Calculated properties

Compound, Space group, Case, Functional, Result, experimental value
Au8Sb6Se17, P-1, spin-restricted, r²SCAN+rVV10, formation energy -0.15 eV per atom, -
MgSn2P2, R-3m, -, r²SCAN+rVV10, density 4.88 g/cm³; cohesive energy 3.44 eV/atom; states at Fermi level 0.23 per eV per atom, -
Ti2AuZnSb3, Aem2, -, r²SCAN+rVV10, net magnetic moment 0.00 μB per atom, -
Os3CuAl6, P4/mmm, (105) surface, r²SCAN, surface energy 2.19 J/m², -
FrNiO2, Cmce, -, r²SCAN, computed band gap 0.60 eV, -
Li4Mn8Fe3AlO16, Pmmm, -, r²SCAN+U, net moment per magnetic atom with spins free to turn 0.27 μB, -
BaY2MnHPO2F2, R3m, (01-18) surface, r²SCAN, surface energy 0.75 J/m², -
TaSi2, Fddd, spin-restricted, r²SCAN, formation energy -0.43 eV per atom, TaSi2 (P6222): formation enthalpy = -27.9 kcal/mol (298 K)
hexagonal YMnO3, P6_3cm, -, r²SCAN, magnetisation with spins free to turn 0.00 T; net moment per magnetic atom with spins free to turn 0.00 μB, -
W6Ge, P4/nmm, -, "PET-MAD, harmonic, on a structure that the potential relaxed and DFT didn't", "lowest optical phonon at Γ (negative if imaginary) by a learned potential 40 cm⁻¹; highest phonon at Γ without the LO shift by a learned potential 232 cm⁻¹; lowest phonon among the waves that double the cell (negative if imaginary) by a learned potential 20 cm⁻¹; most imaginary phonon (negative, or 0 if there is none) by a learned potential 0 cm⁻¹; top of the phonon spectrum by a learned potential 255 cm⁻¹; mean phonon frequency by a learned potential 153 cm⁻¹", -
CaTi2O4, Pmmn, -, r²SCAN+U, net magnetic moment 0.00 μB per atom, -
TiVO4, P2_1, -, r²SCAN+U, computed least direct gap 0.85 eV, -
Mn2VO5, C2/c, -, r²SCAN, shear modulus 53 GPa; Young's modulus 137 GPa, -
TiO2, P3121, -, r²SCAN, net magnetic moment 0.00 μB per atom, -
ordered MnGa0.5Al0.5, I4/mmm, -, r²SCAN, density 6.13 g/cm³; energy above competing phases -1 meV/atom; cohesive energy 3.50 eV/atom; states at Fermi level 0.33 per eV per atom, -
LaTiVO6, P-1, -, r²SCAN, density 4.52 g/cm³; energy above competing phases 39 meV/atom; cohesive energy 6.63 eV/atom, -